DFT results

crystal & case & functional & remark & result \\
\hline
a-SiO2 (4.1 OH/nm²) & reaction OH* + BuNH2 → C4H10N* + H2O (BuNH2 = butylamine), in-plane cell area 1.45 nm², pressure of the gas 10 Pa & transition-state theory on rev-vdW-DF2//r2SCAN+rVV10 & this method missed its lab check on sticking probabilities; a lower path may exist; one patch of a glass that a learned potential made; the slab has a lower form & log10 of the net rate per site in s⁻¹ at 150 °C, ignoring competing reactions -6.7; log10 of the net rate per site in s⁻¹ at 250 °C, ignoring competing reactions -5.0; log10 of the net rate per site in s⁻¹ at 350 °C, ignoring competing reactions -4.5; log10 of the net rate per site in s⁻¹ at 450 °C, ignoring competing reactions -4.0 \\
Ru(0001) (clean surface) & reaction RuO4 → RuO3* + O* at a full inhibitor layer of (dimethylamino)trimethylsilane (bound by SiMe3(NMe2) → SiC5H14N* + ½ H2; 1.9 per nm²), in-plane cell area 1.57 nm², pressure of the gas 10 Pa & transition-state theory on rev-vdW-DF2//r2SCAN+rVV10 & not checked against measurements; from a constrained structure, not a true saddle; its electronic state is in doubt; the inhibitors move aside, over an unknown barrier; with estimated vibrations & log10 of the net rate per site in s⁻¹ at 150 °C, ignoring competing reactions 4.3; log10 of the net rate per site in s⁻¹ at 250 °C, ignoring competing reactions 4.3; log10 of the net rate per site in s⁻¹ at 350 °C, ignoring competing reactions 4.2 \\
a-HfO2 (6.7 OH/nm²) & reaction [C6H5N]H* + Hf(OtBu)4 → [C6H5N]Hf(OtBu)3* + tBuOH (Hf(OtBu)4 = tetrakis(tert-butoxo)hafnium) at a full inhibitor layer of aniline (bound by aniline + OH* → C6H6N* + H2O; 4.2 per nm²), in-plane cell area 1.19 nm², pressure of the gas 10 Pa & transition-state theory on optB88-vdW//r2SCAN+rVV10 & not checked against measurements; crowded by its periodic images; from a constrained structure, not a true saddle; one patch of a glass that a learned potential made; the products lie above the transition state; with estimated vibrations & log10 of the net rate per site in s⁻¹ at 150 °C, ignoring competing reactions -27.1; log10 of the net rate per site in s⁻¹ at 250 °C, ignoring competing reactions -23.5; log10 of the net rate per site in s⁻¹ at 350 °C, ignoring competing reactions -21.0 \\
amorphous Si3N4 with 4.3 NH2 and 4.3 NH per nm² & reaction N-H* + Ru(EtCp)2 → N-Ru(EtCp)* + EtCpH (Ru(EtCp)2 = bis(ethylcyclopentadienyl)ruthenium) at a full inhibitor layer of HCOOH (bound by HCOOH + NH2* → CHO2* + NH3; 4.3 per nm²), less one molecule per cell,, 1.16 nm² cell, gas at 10 Pa & transition-state theory on HSE06-D3(BJ)//r2SCAN+rVV10 & not checked against measurements; an unconfirmed saddle; crowded by its periodic images; its edge-sharing tetrahedra may be unusually reactive; one patch of a glass that a learned potential made; the separated products may be too high; the slab has a lower form; with estimated vibrations & log10 of the net rate per site in s⁻¹ at 150 °C, ignoring competing reactions -24.5; log10 of the net rate per site in s⁻¹ at 250 °C, ignoring competing reactions -20.1; log10 of the net rate per site in s⁻¹ at 350 °C, ignoring competing reactions -17.1 \\
Mo(110) (clean surface) & reaction [C4H7O]* + Hf(NMe2)4 → NMe2* + [C4H7O]Hf(NMe2)3* (Hf(NMe2)4 = tetrakis(dimethylamido)hafnium) at a full inhibitor layer of butanal (bound by butanal → C4H7O* + ½ H2; 5.9 per nm²), in-plane cell area 1.54 nm², pressure of the gas 10 Pa & transition-state theory on rev-vdW-DF2//r2SCAN+rVV10 & not checked against measurements; from a constrained structure, not a true saddle; the final products' energy is unknown; with estimated vibrations & log10 of the net rate per site in s⁻¹ at 150 °C, ignoring competing reactions -71.1; log10 of the net rate per site in s⁻¹ at 250 °C, ignoring competing reactions -58.7; log10 of the net rate per site in s⁻¹ at 350 °C, ignoring competing reactions -50.3 \\
W(110) (clean surface) & reaction SiH3(NSi2H6) → SiH2(NSi2H6)* + H* at a full inhibitor layer of (dimethylamino)trimethylsilane (bound by SiMe3(NMe2) → SiC5H14N* + ½ H2; 2.0 per nm²), in-plane cell area 1.48 nm², pressure of the gas 10 Pa & transition-state theory on r2SCAN+rVV10 & not checked against measurements; assumes that the H is carried off; the inhibitors move aside, over an unknown barrier; with estimated vibrations & log10 of the net rate per site in s⁻¹ at 150 °C, ignoring competing reactions 4.4; log10 of the net rate per site in s⁻¹ at 250 °C, ignoring competing reactions 4.3; log10 of the net rate per site in s⁻¹ at 350 °C, ignoring competing reactions 4.3 \\
Cu(111) (clean surface) & reaction AlEt3 → AlEt2* + Et* (AlEt3 = triethylaluminium), in-plane cell area 0.88 nm², pressure of the gas 10 Pa & transition-state theory on r2SCAN+rVV10 & this method missed its lab check on sticking probabilities; crowded by its periodic images; the product can fall back, so it assumes a further step that takes 1 s & log10 of the net rate per site in s⁻¹ at 150 °C, ignoring competing reactions 0.6; log10 of the net rate per site in s⁻¹ at 250 °C, ignoring competing reactions 0.1; log10 of the net rate per site in s⁻¹ at 350 °C, ignoring competing reactions -2.0; log10 of the net rate per site in s⁻¹ at 450 °C, ignoring competing reactions -3.5 \\
a-Al2O3 (7.2 OH/nm²) & reaction [C2H5O]* + Mo(NtBu)2(NMe2)2 → NMe2* + [C2H5O]Mo(NtBu)2(NMe2) (Mo(NtBu)2(NMe2)2 = bis(tert-butylimido)bis(dimethylamido)molybdenum) at a full inhibitor layer of ethanol (bound by EtOH + OH* → C2H5O* + H2O; 5.4 per nm²), less one molecule per cell,, in-plane cell area 1.11 nm², pressure of the gas 10 Pa & transition-state theory on r2SCAN+rVV10 & not checked against measurements; crowded by its periodic images; from a constrained structure, not a true saddle; in the adsorbed product the ligand only bridges to the surface; one patch of a glass that a learned potential made; the constraint may raise the top; the slab has a lower form; with estimated vibrations & log10 of the net rate per site in s⁻¹ at 150 °C, ignoring competing reactions -17.9; log10 of the net rate per site in s⁻¹ at 250 °C, ignoring competing reactions -15.9; log10 of the net rate per site in s⁻¹ at 350 °C, ignoring competing reactions -14.6 \\
amorphous MoO3 with 4.1 × 10¹⁴ OH/cm² (model of Mo native oxide) & reaction O-H* + HfCp(OMe)3 → O-Hf(C5H5)(OMe)2* + MeOH (HfCp(OMe)3 = (cyclopentadienyl)trimethoxohafnium), in-plane cell area 1.46 nm², pressure of the gas 10 Pa & transition-state theory on optB88-vdW//r2SCAN+rVV10 & r2SCAN+rVV10 missed its lab check on sticking probabilities; an upper limit; from a constrained structure, not a true saddle; includes a rearrangement of the surface; one patch of a glass that a learned potential made; with estimated vibrations & log10 of the net rate per site in s⁻¹ at 150 °C, ignoring competing reactions 3.5; log10 of the net rate per site in s⁻¹ at 250 °C, ignoring competing reactions 4.1; log10 of the net rate per site in s⁻¹ at 350 °C, ignoring competing reactions 3.9; log10 of the net rate per site in s⁻¹ at 450 °C, ignoring competing reactions 3.2 \\
hydroxylated monoclinic ZrO2(-111), with 4.5 bridging OH per nm² & reaction Ru(PhEt)(Et-chd) → Ru(PhEt)* + Et-chd (Ru(PhEt)(Et-chd) = (1-ethyl-1,4-cyclohexadiene)(ethylbenzene)ruthenium), 1.33 nm² cell, gas at 10 Pa & transition-state theory on ωB97M-V//r2SCAN+rVV10 & r2SCAN+rVV10 missed its lab check on sticking probabilities; a lower path may exist; a structure isn't fully relaxed; with estimated vibrations & log10 of the net rate per site in s⁻¹ at 150 °C, ignoring competing reactions -11.9; log10 of the net rate per site in s⁻¹ at 250 °C, ignoring competing reactions -9.8; log10 of the net rate per site in s⁻¹ at 350 °C, ignoring competing reactions -8.5; log10 of the net rate per site in s⁻¹ at 450 °C, ignoring competing reactions -7.5 \\
TiN (100), bare & reaction MoCl5 → MoCl4* + Cl* at a full inhibitor layer of 1-hexyne (bound by BuCCH → C6H9* + ½ H2; 5.6 per nm²), in-plane cell area 1.78 nm², pressure of the gas 10 Pa & transition-state theory on optB88-vdW//r2SCAN+rVV10 & not checked against measurements; from a constrained structure, not a true saddle; the adsorbed precursor is ionized, so this holds only at about one per cell; the inhibitors move aside, over an unknown barrier; the rate leaves out the wait in a deeper state, so may be far too fast; the top may be a constrained point on the way into the layer; with estimated vibrations & log10 of the net rate per site in s⁻¹ at 250 °C, ignoring competing reactions -1.5; log10 of the net rate per site in s⁻¹ at 400 °C, ignoring competing reactions -1.3; log10 of the net rate per site in s⁻¹ at 550 °C, ignoring competing reactions -1.2 \\
Co(0001) (clean surface) & reaction [C2H5O]* + MoO2Cl2 → Cl* + [C2H5O]MoO2Cl* at a full inhibitor layer of ethanol (bound by EtOH → C2H5O* + ½ H2; 5.4 per nm²), less one molecule per cell,, in-plane cell area 1.47 nm², pressure of the gas 10 Pa & transition-state theory on optB88-vdW//r2SCAN+rVV10 & not checked against measurements; a lower path may exist; from a constrained structure, not a true saddle; the reference layer relaxed to a lower form; the top may be a constrained point on the way into the layer; with estimated vibrations & log10 of the net rate per site in s⁻¹ at 250 °C, ignoring competing reactions -2.4; log10 of the net rate per site in s⁻¹ at 400 °C, ignoring competing reactions 1.1; log10 of the net rate per site in s⁻¹ at 550 °C, ignoring competing reactions 1.5 \\